Computed values

When triclinic SrPb₂(PF₆)F₅ (P1, triclinic) (gap: HSE06, wavelength: 589, thickness: 500) is calculated with an independent-particle absorption spectrum (r²SCAN+rVV10, shifted to HSE06's gap), the Abbe number is 51.3.

When tetragonal MnRhN (P4/mmm, tetragonal) is calculated with r2SCAN, the largest site-resolved magnetic moment is 3.12 μB, the saturation magnetization is 0.00 T, the unsigned degree of spin polarisation at E_F is 0.0 % and the energy change from FM to the most stable non-FM ordering is -116.6 meV per magnetic atom.

We ran r2SCAN on cubic barium telluride (BaTe) (F-43m, cubic) and found that its net magnetic moment μ is 0.0 μB/atom.

When orthorhombic Cs₂ZrSb₂ (Ibam, orthorhombic) is calculated with r2SCAN, the enthalpy of formation is -0.7 eV/atom.